Computed values

With r²SCAN+D3(BJ), we obtain for Ga$_{3}$AlAs$_{3}$Sb (space group Pmm2, No. 25) a calculated smallest direct gap of 0.979 eV.